DFT results

Within r²SCAN on r²SCAN+rVV10 geometries, a surface Ga atom (bonded to 3 N, and to O of the adsorbate; level with the adsorbate-free surface's top heavy atom) beside intact adsorbed EtOH on bare GaN (10-10) substrate (at a coverage of 1.01/nm²) (remark: at best metastable, as a reacted form is lower) is found to have a net Bader charge of the gallium atom in the ground state of 1.65 e and a net Bader charge of the core-ionized gallium atom, core-hole charge included of 1.98 e.

Within ωB97X-D3(BJ), gaseous ReO(OH)⁺ (quartet, cation of: hydroxooxorhenium) is found to have a zero-point vibrational energy of 0.446 eV.

An N atom (bonded to 2 C and Ta; N-C 1.45 to 1.46 Å, N-Ta 1.98 Å) of intact adsorbed Ta(NMe2)5 on OH/H-terminated Si(100)-(2×1) (one of each per dimer, all OH on the same side of the dimer row) (at a coverage of 0.85/nm²) was studied in HSE06 ΔSCF on r²SCAN+rVV10 geometries (remark: its lab check passed, but had no case like this), where its N 1s core-level binding energy (CLBE, from the surface's pre-adsorption vacuum level, aligned to one measured peak) equals 402.73 eV.

a C vacancy near the interface of SiO2 on 4H-SiC(1-100) (distance to interface 1: 5.6 Å, within 4H-SiC, site coordination: 4 Si) was studied in r²SCAN (remark: one site in one model; not converged with the cell's size; an unsure charge correction; the same calculation in HSE06 missed its lab check), where its thermodynamic charge-state transition energy (0/-3) measured from the valence band top of 4H-SiC equals 1.92 eV and its thermodynamic charge-state transition energy (-3/-4) measured from the valence band top of 4H-SiC equals 2.27 eV.

Within r²SCAN ΔSCF on r²SCAN+rVV10 geometries, a C atom (bonded to H, O and 2 C) of intact adsorbed AlMe2(OiPr) on amorphous InGaZnO4 surface at a coverage of 6.9 OH per nm² (at a coverage of 0.86/nm²) (remark: its lab check passed, but had no case like this; one small patch, and a learned potential made the glass; the surface is metastable, as it has a lower form; a bond of the surface opens) is found to have a C 1s core-level binding energy (CLBE, from the surface's pre-adsorption vacuum level, aligned to one measured peak) of 291.40 eV.

gaseous NiFCl⁺ (quartet, cation of: chlorofluoronickel) was studied in B2GP-PLYP-D3(BJ)//ωB97X-D3(BJ) (remark: the doublet is spin-contaminated, so the true gap may differ much; a ground state's spin is unsure), where its electronic energy of the doublet relative to the quartet equals 0.05 eV.

Si_O in ordered Hf0.5Zr0.5O2 (Cmmm) (Wyckoff site 4g with 1 Hf and 2 Zr neighbors at an average distance of 2.10 Å) was studied in HSE06 (remark: the host's gap may be too narrow), where its charge-state transition level (4+/0) referenced to the VBM equals 4.20 eV, its charge-state transition level (4+/0) under the CBM equals 1.12 eV, its charge-state transition level (0/2-) referenced to the VBM equals 4.33 eV and its charge-state transition level (0/2-) under the CBM equals 0.99 eV.

Within harmonic transition-state theory on RPBE//rev-vdW-DF2, the reaction SiBr3I* → SiBr2I* + Br* on Si-terminated TaSi2(10-12) (remark: the reactant is unbound in this method, so this means little) is found to have a 200 °C forward rate constant, log10(k/s⁻¹) of 7.0, a 300 °C forward rate constant, log10(k/s⁻¹) of 8.0 and a 400 °C forward rate constant, log10(k/s⁻¹) of 8.7.

Within r²SCAN on HSE06 geometries, the Vac_C–As_Si complex in 4H-SiC (4H polytype, charge +2, spin 1/2, on the hexagonal site of C and the hexagonal site of Si, about C3v symmetry, nucleus: Si with 4 C at 1.88 to 1.91 Å, 6.16 Å from the atom with the most spin, mean of 3 alike) is found to have a net spin within the atom's Voronoi cell of 0.008 electrons.

the electron-induced dipolar dissociation of gaseous RhCl(OH) into RhCl⁺ and OH⁻ was studied in r²SCAN-D4//ωB97X-D3(BJ) (remark: not checked against measurements), where its 0 K thermochemical limit for the reaction equals 10.37 eV.

Within RPBE at r²SCAN's lattice, the H_i–C_O complex in corundum (Al2O3) (charge +1, C1 symmetry, local vibrational mode: the 3rd highest of 3, a bend or wag of H across its bond to C) is found to have a harmonic wavenumber ν̃ of 1073 cm^-1.

Within PBEsol ΔSCF on HSE06 geometries, an O atom (bonded to 2 Hf at 1.91 to 1.99 Å with an angle of 158°; 2.6 Å from the defect's centre; 0.6 Å into the monoclinic HfO2 from the interface) at an O vacancy with added 2 H (charge -2; 1.2 Å into the monoclinic HfO2 from the interface) in a stack of layer of (001)-oriented m-HfO2 with an amorphous SiO2 underlayer (remark: atoms' shifts narrowly missed their lab check; one small model of the interface) is found to have an O 1s BE shift vs. the mean BE inside defect-free m-HfO2 of -1.49 eV, an initial-state part of the O 1s XPS chemical shift, measured from the mean line position within the monoclinic HfO2 with the defect absent of -1.37 eV and a final-state component of the O 1s CLS vs. the mean line in the interior of pristine m-HfO2 of -0.12 eV.